Simulation summary

compound	space group	theory	result
ScRbFr₂Cl₆	Fm-3m	r²SCAN+rVV10	mean atoms-in-molecules (AIM) basin volume for Fr 46.3 Å3; mean atoms-in-molecules (AIM) basin volume for Rb 25.1 Å3; mean atoms-in-molecules (AIM) basin volume for Sc 9.4 Å3; mean atoms-in-molecules (AIM) basin volume for Cl 34.9 Å3
CrSr₂NaF₈	P2₁/c	r²SCAN+U	mean atoms-in-molecules (AIM) basin volume for Na 8.4 Å3; mean atoms-in-molecules (AIM) basin volume for Sr 16.0 Å3; mean atoms-in-molecules (AIM) basin volume for Cr 7.5 Å3; mean atoms-in-molecules (AIM) basin volume for F 14.7 Å3
PbRaBr₄	P4/mmm	r²SCAN+rVV10	mean atoms-in-molecules (AIM) basin volume for Ra 31.1 Å3; mean atoms-in-molecules (AIM) basin volume for Pb 25.8 Å3; mean atoms-in-molecules (AIM) basin volume for Br 38.0 Å3
Bi₂Gd₂Cs₂S	I4/mmm	r²SCAN+rVV10	mean atoms-in-molecules (AIM) basin volume for Cs 43.9 Å3; mean atoms-in-molecules (AIM) basin volume for Gd 20.1 Å3; mean atoms-in-molecules (AIM) basin volume for Bi 58.9 Å3; mean atoms-in-molecules (AIM) basin volume for S 28.0 Å3